{"compound": "Ge1 In5 La6", "space_group": "#65", "method": "DFT-r2SCAN", "width of the hyperbolic frequency range [eV]": 0.00, "⟨ε_2^inter⟩ (800–2500 nm)": 36}
{"compound": "Ba1 In2 Mg3", "space_group": "#12", "method": "DFT-r2SCAN", "width of the hyperbolic frequency range [eV]": 0.00, "⟨ε_2^inter⟩ (800–2500 nm)": 30}